Task: estimate the DFT (PBEsol) result for ⅔ I + ⅓ H on Si(111) at −0.5% strain (remark: counted from the hydrogen-terminated face).
Answer: Δ(surface stress) -0.559 N/m